* SiO₂ in non-crystalline form, reaction Si-O + HBr → Si-Br + H-O of one molecule with one Si-O bond, one bond selected for low E_product, r = 1.62 Å, θ(Si–O–Si) = 143°, nearest neighbors of attacked Si: 4 O, of leaving O: 2 Si: r2SCAN on r2SCAN+rVV10 geometries (remark: barely checked against measurements; a learned potential made the glass; probably about 0.2 eV too low, to judge by coupled cluster on molecules) transition state energy E_TS (referenced to the free gas and pristine glass) 1.42 eV, activation energy E_a from the lowest-energy pre-reaction state at the bond 1.43 eV